Simulation summary

Q: What does DFT-r2SCAN give for InLa2Zn2 (Cmmm, #65)?
A: The ε_2 at 3 eV excluding the intraband (Drude) term is 8.6 and the ε_2 at 5 eV excluding the intraband (Drude) term is 7.4.